Q: What does optB86b-vdW give for a parallel BN bilayer along the Ab Bc → Ab Ca sliding path (at 8 GPa vertical pressure, sites listed from the bottom up, capitals for anions) (remark: not checked against measurements; this method probably binds layers somewhat too strongly)?
A: The sliding energy barrier is 13.64 meV per unit cell and the barrier height per unit area along the sliding path is 2.500 meV/Å^2.